compound  case  method  remark  result
amorphous 1:2:1 indium-gallium-zinc oxide  O atom (bonded to 1 In, 1 Ga and 1 Zn; 3.12 Å from the defect) at interstitial H (charge -1; as H on metal; nearest metals Ga at 1.6 Å, Ga at 2.7 Å, Zn at 2.7 Å, Zn at 3.0 Å and Zn at 3.3 Å)  HSE06 on r2SCAN geometries  such values missed their lab check; a learned potential made the glass; usually not the lowest form at this charge  quadrupole coupling C_Q of ¹⁷O 5.09 MHz
hydroxylated α-cristobalite SiO2(101) (single silanols, 4.9 OH/nm²)  reaction Zn-O-H* + TiCl4 → Zn-O-TiCl3* + HCl (next cycle's ligand exchange; following O-H* + ZnMe2 → O-ZnMe* + CH4 and then O-ZnMe* + H2O → O-Zn(OH)* + CH4; the grafted Zn is bonded to one O and one OH of the surface), computational cell spanning 1.63 nm^2  r2SCAN+rVV10  this method missed its lab check on barriers; other bonds change too  activation barrier (from the start of the path) 0.90 eV; transition-state energy (relative to the separated reactants) -0.66 eV; reverse barrier (from the adsorbed products) 0.13 eV; overall barrier (largest rise from any state to a later one, desorption included) 1.12 eV